First-principles data

GaLa2NiSi2 in Imm2, No. 44; HSE06 hybrid DFT (remark: doubtful: it includes the strain energy of another functional's geometry); E_f: -0.8 eV/atom
AlCa2F8 in C2/m, No. 12; PET-MAD-S 1.6 (machine-learned potential); E_f: -3.7 eV/atom
Ag2Al6Co6CuIr in I4mm, No. 107; SevenNet-l3i5 (machine-learned potential) (remark: doubtful: it relaxed to a cell whose proportions differ from the given one's by over 8%); E_f: -0.1 eV/atom
Ge3NiPt2TiZr2 in Imm2, No. 44; r2SCAN meta-GGA; E_f: -1.0 eV/atom
Mg5In6Ga in Immm; DFT (PBEsol); E_f: -0.1 eV/atom
Co2NiY3 in P4/mmm, No. 123; DFT-LDA (remark: doubtful: it includes the strain energy of another functional's geometry); E_f: -0.1 eV/atom
NbW4AlN6 in P3m1; DFT (PBEsol); E_f: -0.5 eV/atom
BaBiO6SnSr in F-43m, No. 216; r2SCAN meta-GGA; E_f: -2.2 eV/atom